Computed values

## the aqueous cleavage of the Si-N bond of Si(NHSiH3)2(OH)-NHSiH3 (a cluster model of silicon nitride) by HF with HCl, 3 further explicit waters, etchant at 1 mol/L, its parts already together, associative path
ωB97M-V/C-PCM//B3LYP-D4 results
remark: this method missed its lab check; in ωB97M-V/SMD it lies below a neighboring minimum, so is no barrier from that side
ΔG‡(TS2, H transfer) measured from the separated reactants at 25 °C: -14.0 kJ mol⁻¹

## Ge-Ge bond oxidation of Ge(OH)3-GeH3 (germanium cluster model) by H2O2 with NH3 in aqueous solution, 3 further explicit waters, etchant at 1 mol/L, its parts already together, multistep oxidation
ωB97M-V/C-PCM//B3LYP-D4 results
remark: this method missed its lab check; probably too high, as this functional overestimates saddles with a long O-O bond
ΔG(TS2) vs. separated reactants (Ge–O forming, Ge–Ge and O–O breaking, 2 H transfers, 25 °C): 100.9 kJ mol⁻¹